UB12 (uranium dodecaboride) (space group Fm-3m, #225)
functional: r2SCAN meta-GGA
reflectance at 450 nm: 44 %
reflectance at 550 nm: 42 %
reflectance at 633 nm: 39 %
reflectance at 650 nm: 40 %

SrLa2Zn3 (space group P4/mmm, #123)
functional: r2SCAN meta-GGA
reflectance at 450 nm: 60 %
reflectance at 550 nm: 61 %
reflectance at 633 nm: 59 %
reflectance at 650 nm: 60 %